When orthorhombic Sr2TaTiNi2As4 (No. 21) is calculated with r2SCAN+rVV10, the calculated band gap is 0.00 eV.